Relaxed structures from a DFT study of these cases, among others:
- the reaction Hf(acac)3* + F* + Hacac(g) → Hf(acac)4* + HF(g) at a top Hf atom (originally bonded to 6 F) on HfF4(-111)
- the reaction Hf(acac)4* → Hf vacancy + Hf(acac)4(g) at a top Hf atom (originally bonded to 6 F) on HfF4(-111)
- the reaction Hf* + 4 F* → Hf vacancy + HfF4(g) at a top Hf atom (originally bonded to 6 F) on HfF4(-111)
- the reaction Hf* + 4 F* + 4 Hacac(g) → Hf vacancy + Hf(acac)4(g) + 4 HF(g) at a top Hf atom (originally bonded to 6 F) on HfF4(-111)
- the etch reaction HfF4(s) + 4 Hacac(g) → Hf(acac)4(g) + 4 HF(g) of bulk HfF4 (C2/c)
- the reaction Hf(acac)3* + F* + Sn(acac)2(g) → Hf(acac)4* + SnF(acac)(g) at a top Hf atom (originally bonded to 6 F) on HfF4(-111)
- the reaction Hf* + 4 F* + 4 Sn(acac)2(g) → Hf vacancy + Hf(acac)4(g) + 4 SnF(acac)(g) at a top Hf atom (originally bonded to 6 F) on HfF4(-111)
- a top Hf atom (originally bonded to 6 F) carrying 3 acac (the surface has 3 F fewer) on HfF4(-111)

They can include metastable forms and reference structures, such as a clean host or a free molecule. Learned potentials proposed many of the starting structures, and made any amorphous part.

A slab (C20F152H28Hf39O8), relaxed in r2SCAN+rVV10 with the first 69 atoms held:
247
Lattice="12.5099 0 0 -5.5877 14.193 0 0 0 35" pbc="T T F"
F 2.806 2.562 6
F 9.289 7.303 6.003
F 3.25 12.025 6.001
F 7.399 2.317 6.46
F 1.357 7.042 6.458
F 7.832 11.774 6.458
F 9.179 4.508 6.99
F 3.135 9.234 7.002
F -2.896 13.965 7
Hf 2.873 1.562 7.592
Hf 9.352 6.297 7.591
Hf 3.318 11.026 7.593
F 4.962 1.694 7.654
F -1.068 6.424 7.657
F 5.406 11.157 7.656
F 10.967 2.08 7.878
F 4.935 6.812 7.878
F -1.099 11.543 7.879
F 0.926 1.595 8.066
F 7.404 6.326 8.066
F 1.37 11.058 8.068
Hf 6.797 2.468 8.224
Hf 0.766 7.2 8.225
Hf 7.242 11.93 8.226
F 5.95 4.295 8.403
F -0.084 9.026 8.404
F 6.392 13.757 8.407
F 2.838 3.26 8.813
F 9.318 7.992 8.816
F 3.283 12.723 8.813
F 7.476 0.687 8.967
F 1.449 5.42 8.967
F 7.925 10.15 8.967
F 8.323 3.148 9.326
F 2.291 7.88 9.329
F -3.742 12.61 9.329
F 3.163 0.768 9.55
Hf 11.789 1.54 9.489
F 9.638 5.498 9.549
Hf 5.758 6.271 9.489
Hf -0.275 11.001 9.49
F 3.607 10.232 9.551
F 9.937 0.584 9.859
F 3.909 5.311 9.859
F -2.126 10.045 9.86
F 5.786 2.323 10.029
F 0.604 3.093 10.028
F -0.245 7.053 10.029
F 7.082 7.824 10.027
F 6.231 11.78 10.029
F 1.05 12.554 10.03
F 10.603 3.17 10.136
F 4.571 7.9 10.135
F -1.461 12.632 10.136
F 0.861 0.434 10.394
F 7.336 5.162 10.395
F 1.303 9.893 10.395
Hf 2.266 4.192 10.596
Hf 8.743 8.924 10.597
Hf 2.71 13.655 10.597
F 3.833 2.986 11.087
Hf 9.09 4.203 11.057
F -2.197 7.72 11.088
Hf 3.058 8.934 11.057
F 4.281 12.452 11.087
Hf -2.975 13.665 11.057
F 6.87 0.623 11.476
F 0.838 5.354 11.476
F 7.316 10.086 11.477
F 11.551 1.484 11.608
F 5.523 6.227 11.634
F -0.523 10.919 11.619
F 4.402 0.503 11.696
F -1.626 5.224 11.688
F 4.831 9.956 11.685
F 7.49 3.028 11.788
F 1.432 7.775 11.788
F -4.564 12.474 11.8
Hf 5.534 2.199 12.045
Hf -0.506 6.919 12.043
Hf 5.969 11.642 12.039
F 9.234 0.395 12.23
F -2.839 9.859 12.246
F 1.699 3.035 12.276
F 3.209 5.133 12.251
F 8.182 7.782 12.305
F 2.154 12.494 12.309
F 2.084 0.614 12.645
F 9.868 3.008 12.575
F 8.542 5.343 12.643
F 3.814 7.724 12.552
F -2.179 12.461 12.566
F 2.525 10.032 12.697
F 5.925 13.532 12.844
F 5.457 4.087 12.893
F -0.602 8.806 12.934
Hf 10.64 1.257 13.432
F 3.923 2.241 13.418
F -2.109 6.936 13.408
F 4.367 11.705 13.408
Hf 4.615 6.034 13.475
Hf -1.434 10.723 13.45
F 0.129 1.547 13.828
F 6.299 1.568 13.82
F 0.289 6.336 13.824
F 6.652 10.846 13.789
F 6.603 6.277 13.872
F 0.544 10.982 13.855
Hf 2.055 2.131 14.158
Hf 8.53 6.838 14.188
Hf 2.512 11.53 14.203
F 8.717 1.521 14.297
F 2.719 6.288 14.33
F -3.404 11.067 14.263
F 1.45 4.071 14.466
F 7.922 8.778 14.536
F 1.824 13.476 14.56
F 10.767 2.769 14.907
F 9.312 5.002 14.937
F 4.736 7.628 14.875
F -1.336 12.262 14.9
F 2.674 0.241 14.983
F 10.777 0.136 15.128
F 3.26 9.748 15.101
F 4.786 4.908 15.25
F -1.516 9.657 15.261
Hf 7.233 1.121 15.641
Hf 1.209 5.913 15.637
Hf 7.675 10.625 15.58
F 3.487 2.513 15.724
F -2.623 7.392 15.667
F 3.88 12.068 15.687
F 5.304 0.194 15.793
F -0.611 4.848 15.804
F 6.664 12.297 15.858
F 1.031 2.153 15.991
F 1.463 11.47 16.004
F 6.047 2.724 16.11
F 7.542 6.765 16.066
F -0.124 7.405 16.126
F 5.925 9.663 16.137
F 2.664 4.737 16.414
F 8.724 0.074 16.476
F 8.642 2.567 16.514
Hf 10.144 3.94 16.479
F 2.543 7.387 16.521
Hf -1.966 13.412 16.487
F -3.41 11.983 16.573
Hf 4.163 8.65 16.687
F -3.683 9.498 16.745
Hf 4.402 3.825 17.09
Hf 4.886 13.286 17.06
F 5.267 7.066 17.222
Hf -1.719 8.548 17.158
F 12.206 0.203 17.318
F 8.622 4.913 17.311
F 0.103 9.583 17.295
F 2.103 0.255 17.419
F -0.664 12.052 17.381
F 11.386 2.581 17.459
F 6.18 4.786 17.605
F 2.629 9.761 17.575
F 6.852 0.844 17.658
F 0.92 5.685 17.653
F 5.436 11.689 17.915
Hf 0.798 1.817 18.028
F 2.622 2.692 18.063
F -1.63 4.932 18.124
F 9.318 7.333 18.071
Hf 1.19 11.212 18.058
F 2.843 12.286 18.109
F 4.32 0.116 18.166
Hf 7.307 6.481 18.154
F 3.853 4.938 18.528
F 4.76 9.106 18.534
F -2.021 9.839 18.52
F 10.086 0.142 18.614
F 5.144 2.533 18.617
F 7.071 8.388 18.556
F -0.77 7.393 18.717
H -4.158 12.679 18.981
F 0.455 3.616 19.16
F 0.701 12.99 19.322
Hf -0.112 5.584 19.421
Hf 5.836 0.773 19.46
H -2.496 12.237 19.516
F 0.756 0.998 19.727
O 8.236 5.476 19.705
O 5.842 6.568 19.737
F 0.988 10.353 19.734
O 7.31 10.635 19.817
C -3.547 12.313 19.801
C -4.062 10.987 20.26
F 7.348 1.4 20.415
F 1.38 6.269 20.351
H 3.538 13.408 20.418
O 4.891 11.056 20.455
H 9.399 3.3 20.615
C 7.769 4.668 20.594
C 5.524 5.619 20.556
Hf 5.916 9.184 20.551
H -3.614 13.04 20.616
H 3.654 4.71 20.847
F 4.59 0.715 20.891
C 6.42 4.611 20.915
H 3.605 6.484 20.867
F -1.172 5.237 20.959
O 7.835 8.327 21.01
O 3.855 8.744 20.985
C -3.271 10.207 21.112
C 4.172 5.615 21.171
C 8.76 3.831 21.322
C 8.946 8.869 21.334
C 4.04 11.531 21.273
H -2.509 7.036 21.354
H -2.293 10.579 21.384
C 3.949 13.02 21.351
H 4.953 13.442 21.434
H 1.167 8.462 21.467
H 6.087 3.866 21.624
C 3.046 9.375 21.746
H 9.412 4.486 21.901
C -2.556 7.95 21.945
H 8.272 3.112 21.974
H -1.568 8.401 22.019
C 3.178 10.733 22.03
O 5.757 7.768 22.237
H 3.326 13.348 22.182
H 4.256 5.583 22.257
C 1.88 8.608 22.281
O 6.384 10.323 22.286
H 2.195 7.619 22.615
H 2.454 11.206 22.678
H -2.896 7.662 22.945
H 1.386 9.145 23.089
C 6.261 7.728 23.397
C 6.851 10.086 23.447
H 6.528 5.618 23.494
H -4.334 11.726 23.612
C 6.866 8.821 24.026
C 6.155 6.422 24.131
C 7.36 11.282 24.187
H 6.566 12.029 24.245
H 5.105 6.209 24.345
H 7.259 8.702 25.025
H 6.706 6.436 25.069
H 7.709 11.037 25.188

A slab (C20F152H28Hf39O8), relaxed in r2SCAN+rVV10 with the first 69 atoms held:
247
Lattice="12.5099 0 0 -5.5877 14.193 0 0 0 35" pbc="T T F"
F 2.806 2.562 6
F 9.289 7.303 6.003
F 3.25 12.025 6.001
F 7.399 2.317 6.46
F 1.357 7.042 6.458
F 7.832 11.774 6.458
F 9.179 4.508 6.99
F 3.135 9.234 7.002
F -2.896 13.965 7
Hf 2.873 1.562 7.592
Hf 9.352 6.297 7.591
Hf 3.318 11.026 7.593
F 4.962 1.694 7.654
F -1.068 6.424 7.657
F 5.406 11.157 7.656
F 10.967 2.08 7.878
F 4.935 6.812 7.878
F -1.099 11.543 7.879
F 0.926 1.595 8.066
F 7.404 6.326 8.066
F 1.37 11.058 8.068
Hf 6.797 2.468 8.224
Hf 0.766 7.2 8.225
Hf 7.242 11.93 8.226
F 5.95 4.295 8.403
F -0.084 9.026 8.404
F 6.392 13.757 8.407
F 2.838 3.26 8.813
F 9.318 7.992 8.816
F 3.283 12.723 8.813
F 7.476 0.687 8.967
F 1.449 5.42 8.967
F 7.925 10.15 8.967
F 8.323 3.148 9.326
F 2.291 7.88 9.329
F -3.742 12.61 9.329
F 3.163 0.768 9.55
Hf 11.789 1.54 9.489
F 9.638 5.498 9.549
Hf 5.758 6.271 9.489
Hf -0.275 11.001 9.49
F 3.607 10.232 9.551
F 9.937 0.584 9.859
F 3.909 5.311 9.859
F -2.126 10.045 9.86
F 5.786 2.323 10.029
F 0.604 3.093 10.028
F -0.245 7.053 10.029
F 7.082 7.824 10.027
F 6.231 11.78 10.029
F 1.05 12.554 10.03
F 10.603 3.17 10.136
F 4.571 7.9 10.135
F -1.461 12.632 10.136
F 0.861 0.434 10.394
F 7.336 5.162 10.395
F 1.303 9.893 10.395
Hf 2.266 4.192 10.596
Hf 8.743 8.924 10.597
Hf 2.71 13.655 10.597
F 3.833 2.986 11.087
Hf 9.09 4.203 11.057
F -2.197 7.72 11.088
Hf 3.058 8.934 11.057
F 4.281 12.452 11.087
Hf -2.975 13.665 11.057
F 6.87 0.623 11.476
F 0.838 5.354 11.476
F 7.316 10.086 11.477
F 11.595 1.557 11.605
F 5.527 6.238 11.638
F -0.53 10.927 11.627
F 4.406 0.507 11.706
F -1.622 5.231 11.691
F 4.812 9.979 11.701
F 7.515 3.01 11.79
F 1.445 7.774 11.793
F -4.544 12.462 11.794
Hf 5.983 11.647 12.041
Hf 5.555 2.184 12.067
Hf -0.508 6.923 12.051
F 9.228 0.441 12.214
F 3.21 5.13 12.249
F -2.854 9.871 12.249
F 1.692 3.025 12.271
F 8.166 7.786 12.3
F 2.146 12.515 12.342
F 2.093 0.63 12.634
F 9.886 3.048 12.592
F 8.542 5.363 12.62
F 3.831 7.745 12.575
F -2.178 12.477 12.575
F 2.511 10.06 12.672
F 5.935 13.568 12.718
F 5.482 4.083 12.864
F -0.598 8.816 12.921
Hf 10.66 1.297 13.379
F 3.942 2.262 13.438
F -2.121 6.96 13.412
Hf 4.616 6.02 13.467
Hf -1.467 10.729 13.457
F 4.369 11.76 13.463
F 6.652 10.783 13.741
F 6.345 1.515 13.842
F 0.283 6.332 13.829
F 0.148 1.495 13.867
F 6.608 6.24 13.897
F 0.537 10.989 13.876
Hf 2.065 2.144 14.147
Hf 8.514 6.865 14.195
Hf 2.506 11.491 14.201
F 8.754 1.578 14.321
F 2.71 6.29 14.316
F -3.415 11.102 14.304
F 1.485 4.087 14.425
F 8.02 8.802 14.533
F 2.075 13.471 14.64
F 10.681 0.04 14.943
F 10.81 2.74 14.921
F 9.316 4.981 14.891
F 4.735 7.511 14.936
F -1.327 12.266 14.904
F 2.686 0.256 14.958
F 3.142 9.673 15.039
F 4.749 4.827 15.199
F -1.581 9.612 15.219
F 6.863 12.614 15.307
Hf 1.228 5.913 15.647
Hf 7.6 10.702 15.616
Hf 7.366 1.066 15.703
F -2.621 7.31 15.696
F 5.441 0.106 15.796
F 3.529 2.444 15.769
F -0.579 4.826 15.8
F 5.868 9.585 15.797
F 4.009 11.808 15.834
F 1.067 2.262 15.993
F 1.499 11.517 16.022
F 6.131 2.641 16.123
F 7.518 6.839 16.107
F -0.12 7.384 16.119
Hf 10.153 3.965 16.446
F 2.65 4.678 16.419
Hf -1.952 13.458 16.461
F 9.027 0.029 16.634
F 8.709 2.529 16.584
F 2.574 7.313 16.551
Hf 4.137 8.707 16.635
F -3.388 12.052 16.6
F -3.734 9.526 16.749
Hf 5.253 13.109 16.752
F 12.183 0.391 17.07
Hf 4.435 3.808 17.065
Hf -1.767 8.548 17.126
F 8.599 4.929 17.232
F 0.011 9.597 17.169
F 6.534 11.492 17.274
F 2.089 0.298 17.41
F 6.17 4.86 17.422
F -0.715 12.077 17.392
F 11.379 2.637 17.485
F 5.364 7.316 17.451
F 2.447 9.623 17.58
F 6.989 0.75 17.69
F 0.925 5.683 17.68
Hf 0.811 1.888 18.01
F 4.361 0.247 18.085
F 2.637 2.7 18.136
F -1.652 4.973 18.091
F 9.3 7.334 18.076
F 4.818 9.724 18.092
Hf 1.078 11.156 18.061
Hf 7.332 6.451 18.212
F 2.694 12.135 18.31
F 3.883 4.916 18.506
F -2.048 9.809 18.518
F 5.268 2.573 18.579
F 5.044 13.251 18.616
F -0.727 7.434 18.683
H -3.388 12.85 19.102
F 0.383 3.619 19.203
F 7.264 8.254 19.199
Hf 5.869 0.785 19.449
Hf -0.166 5.61 19.419
F 0.535 12.989 19.386
F 0.58 0.934 19.622
O 8.355 5.333 19.618
O 5.916 6.127 19.717
H 3.27 7.496 19.714
F 0.69 10.335 19.739
H 1.994 8.697 20.116
O 8.231 10.799 20.134
C -2.928 12.709 20.077
H -1.868 12.94 20.069
H 9.67 3.117 20.152
F 7.467 1.172 20.395
C 2.911 8.222 20.446
C 8.008 4.414 20.458
F 1.357 5.943 20.491
C -3.175 11.317 20.528
C 5.746 5.255 20.626
C 3.986 9.201 20.747
H 3.631 5.371 20.78
O 5.167 8.7 20.808
H -3.43 13.405 20.755
F 4.658 0.949 20.904
C 6.712 4.285 20.923
F -1.36 5.557 20.894
H 2.693 10.884 20.933
C 9.089 3.531 20.981
C 3.715 10.539 20.982
H 3.503 13.2 20.996
H -0.409 8.43 21.115
Hf 7.107 9.344 21.074
H 5.251 13.519 21.144
O -3.369 8.575 21.231
C 4.74 11.457 21.221
C -2.24 10.642 21.305
O 5.971 11.128 21.253
C 4.501 5.339 21.434
H 2.694 7.652 21.351
C -2.324 9.258 21.487
H -1.305 11.136 21.531
C 4.427 12.895 21.485
H 8.683 2.715 21.568
H 9.777 4.127 21.579
H 6.495 3.531 21.666
H 4.534 6.284 21.983
C -1.107 8.521 21.953
H 4.416 4.508 22.131
H -1.369 7.531 22.317
O 6.98 7.63 22.362
H 4.312 13.032 22.565
H -0.585 9.092 22.723
O 7.638 10.155 22.934
H 8.207 5.353 23.211
C 7.568 7.352 23.456
H 6.547 5.507 23.753
C 7.55 5.917 23.877
C 8.187 9.664 23.977
C 8.202 8.302 24.265
H -2.871 11.142 24.368
H 7.886 5.784 24.903
C -3.695 10.658 24.9
H -4.419 11.439 25.135
H 8.663 7.971 25.184
H -3.323 10.203 25.815

A slab (C20F152H28Hf39O8), relaxed in r2SCAN+rVV10 with the first 69 atoms held:
247
Lattice="12.5099 0 0 -5.5877 14.193 0 0 0 35" pbc="T T F"
F 2.806 2.562 6
F 9.289 7.303 6.003
F 3.25 12.025 6.001
F 7.399 2.317 6.46
F 1.357 7.042 6.458
F 7.832 11.774 6.458
F 9.179 4.508 6.99
F 3.135 9.234 7.002
F -2.896 13.965 7
Hf 2.873 1.562 7.592
Hf 9.352 6.297 7.591
Hf 3.318 11.026 7.593
F 4.962 1.694 7.654
F -1.068 6.424 7.657
F 5.406 11.157 7.656
F 10.967 2.08 7.878
F 4.935 6.812 7.878
F -1.099 11.543 7.879
F 0.926 1.595 8.066
F 7.404 6.326 8.066
F 1.37 11.058 8.068
Hf 6.797 2.468 8.224
Hf 0.766 7.2 8.225
Hf 7.242 11.93 8.226
F 5.95 4.295 8.403
F -0.084 9.026 8.404
F 6.392 13.757 8.407
F 2.838 3.26 8.813
F 9.318 7.992 8.816
F 3.283 12.723 8.813
F 7.476 0.687 8.967
F 1.449 5.42 8.967
F 7.925 10.15 8.967
F 8.323 3.148 9.326
F 2.291 7.88 9.329
F -3.742 12.61 9.329
F 3.163 0.768 9.55
Hf 11.789 1.54 9.489
F 9.638 5.498 9.549
Hf 5.758 6.271 9.489
Hf -0.275 11.001 9.49
F 3.607 10.232 9.551
F 9.937 0.584 9.859
F 3.909 5.311 9.859
F -2.126 10.045 9.86
F 5.786 2.323 10.029
F 0.604 3.093 10.028
F -0.245 7.053 10.029
F 7.082 7.824 10.027
F 6.231 11.78 10.029
F 1.05 12.554 10.03
F 10.603 3.17 10.136
F 4.571 7.9 10.135
F -1.461 12.632 10.136
F 0.861 0.434 10.394
F 7.336 5.162 10.395
F 1.303 9.893 10.395
Hf 2.266 4.192 10.596
Hf 8.743 8.924 10.597
Hf 2.71 13.655 10.597
F 3.833 2.986 11.087
Hf 9.09 4.203 11.057
F -2.197 7.72 11.088
Hf 3.058 8.934 11.057
F 4.281 12.452 11.087
Hf -2.975 13.665 11.057
F 6.87 0.623 11.476
F 0.838 5.354 11.476
F 7.316 10.086 11.477
F 11.601 1.569 11.606
F 5.52 6.222 11.629
F -0.53 10.928 11.628
F 4.407 0.503 11.701
F -1.624 5.234 11.69
F 4.813 9.976 11.705
F 7.514 3.013 11.791
F 1.435 7.778 11.79
F -4.543 12.457 11.796
Hf -0.508 6.927 12.046
Hf 5.983 11.645 12.045
Hf 5.554 2.181 12.065
F 9.232 0.45 12.207
F 3.212 5.118 12.245
F -2.852 9.871 12.248
F 1.693 3.024 12.279
F 8.177 7.793 12.306
F 2.149 12.525 12.341
F 3.813 7.721 12.549
F 2.093 0.618 12.647
F 9.886 3.057 12.599
F 8.545 5.362 12.626
F -2.182 12.473 12.579
F 2.509 10.069 12.667
F 5.941 13.573 12.702
F 5.479 4.077 12.88
F -0.599 8.818 12.917
Hf 10.659 1.305 13.374
F 3.943 2.245 13.427
F -2.112 6.959 13.423
Hf 4.617 6.009 13.465
Hf -1.464 10.727 13.46
F 4.367 11.771 13.457
F 6.336 1.529 13.85
F 0.292 6.338 13.82
F 6.627 10.759 13.757
F 0.147 1.502 13.878
F 6.604 6.278 13.86
F 0.536 11.006 13.876
Hf 2.074 2.139 14.155
Hf 8.518 6.862 14.189
Hf 2.505 11.498 14.206
F 8.745 1.562 14.318
F 2.723 6.261 14.309
F -3.421 11.069 14.315
F 1.499 4.091 14.442
F 7.97 8.787 14.561
F 2.01 13.467 14.642
F 10.673 0.015 14.91
F 10.796 2.718 14.938
F 9.307 4.982 14.913
F 4.708 7.573 14.864
F -1.343 12.261 14.911
F 2.69 0.271 14.995
F 3.145 9.677 15.02
F 4.822 4.873 15.238
F -1.525 9.613 15.221
F 6.886 12.598 15.297
Hf 1.218 5.896 15.629
Hf 7.59 10.693 15.628
Hf 7.346 1.072 15.705
F 3.541 2.505 15.744
F -2.65 7.333 15.71
F 5.392 0.139 15.811
F -0.599 4.814 15.77
F 4.009 11.825 15.823
F 5.846 9.578 15.879
F 1.092 2.29 15.997
F 1.516 11.491 16.037
F 7.487 6.781 16.068
F -0.152 7.356 16.124
F 6.132 2.662 16.158
F 2.718 4.754 16.436
Hf 10.153 3.955 16.466
F 2.487 7.37 16.472
Hf -1.954 13.429 16.486
F 8.993 0.039 16.581
F 8.695 2.532 16.585
Hf 4.11 8.659 16.603
F -3.419 12.05 16.613
F -3.65 9.568 16.713
Hf 5.249 13.158 16.723
F 12.244 0.407 16.946
Hf 4.445 3.818 17.104
Hf -1.74 8.553 17.137
F 0.059 9.571 17.213
F 8.62 4.932 17.275
F 5.124 7.112 17.289
F 6.431 11.511 17.277
F 2.104 0.273 17.447
F -0.687 12.042 17.389
F 11.394 2.63 17.502
F 6.19 4.841 17.582
F 0.916 5.628 17.64
F 2.541 9.633 17.566
F 6.964 0.697 17.684
Hf 0.827 1.864 18.002
F 2.661 2.681 18.099
F -1.634 4.973 18.092
F 9.285 7.354 18.099
Hf 1.135 11.148 18.097
F 4.342 0.143 18.154
Hf 7.337 6.502 18.152
F 4.864 9.475 18.267
F 2.795 12.088 18.298
F 7.054 8.484 18.37
F 5.035 13.566 18.54
F 5.239 2.502 18.593
F 3.911 4.849 18.61
F -2.017 9.788 18.558
F -0.773 7.387 18.689
F 0.478 3.616 19.188
H -2.588 12.087 19.217
Hf -0.12 5.59 19.408
F 0.635 12.939 19.373
Hf 5.86 0.736 19.467
F 0.572 0.9 19.604
O 8.228 5.445 19.672
O 5.904 6.706 19.715
F 0.855 10.238 19.733
O 7.674 10.724 19.834
Hf 6.09 9.383 20.181
O 5.199 11.311 20.206
C -3.027 12.177 20.214
H -3.731 13.01 20.199
F 1.364 6.289 20.342
F 7.405 1.359 20.376
H 3.579 13.66 20.372
C -3.746 10.895 20.484
C 7.74 4.727 20.628
C 5.562 5.826 20.608
H 3.549 6.487 20.642
H 9.325 3.307 20.658
O 7.776 8.242 20.819
O 4.137 8.892 20.758
F 4.635 0.726 20.912
F -1.209 5.231 20.921
H -2.225 12.366 20.925
C 6.408 4.792 21.002
C 4.286 11.754 20.977
H 5.181 13.688 21.077
C 4.195 13.235 21.166
C 4.259 5.982 21.283
C 8.695 3.854 21.36
H 1.709 8.159 21.416
C 8.818 8.645 21.441
C -3.213 9.953 21.365
H -2.6 6.838 21.543
C 3.302 9.556 21.475
H 3.88 5.008 21.59
C 3.368 10.934 21.643
H 6.061 4.136 21.787
H -2.295 10.196 21.88
H 8.176 3.154 22.008
H 9.358 4.484 21.955
C 2.228 8.773 22.149
O 6.193 9.751 22.132
H 3.736 13.478 22.124
H 4.431 6.584 22.18
C -2.969 7.604 22.226
H 2.617 11.407 22.259
H 7.415 11.994 22.57
H 1.519 9.42 22.658
H -2.136 8.012 22.795
H 8.826 7.115 22.892
H 2.688 8.093 22.872
C 6.638 10.135 23.287
O 6.207 7.208 23.387
C 6.846 11.614 23.421
H 5.872 12.111 23.401
C 6.638 7.858 24.34
C 6.86 9.285 24.338
H 7.355 11.873 24.347
H 7.227 9.73 25.254
H 6.727 6.098 25.564
C 7.001 7.148 25.631
H 8.076 7.232 25.813
H 6.5 7.609 26.485
